formula  space group  functional  result
TiRuAgPt  Pmmm  TPSS  density of states N(E) averaged over approximately EF ± 0.2 eV 0.884 states/eV per atom; Fermi velocity averaged over the Fermi surface 2.813 10⁵ m/s
HgSbAs  R3m, rhombohedral  PBEsol+D3  density of states N(E) averaged over approximately EF ± 0.2 eV 0.301 states/eV per atom; Fermi velocity averaged over the Fermi surface 7.937 10⁵ m/s
MgCa2Si3  R-3m, rhombohedral  AM05  density of states N(E) averaged over approximately EF ± 0.2 eV 0.336 states/eV per atom
SnInPd2  P4/mmm, tetragonal  WC  density of states N(E) averaged over approximately EF ± 0.2 eV 0.316 states/eV per atom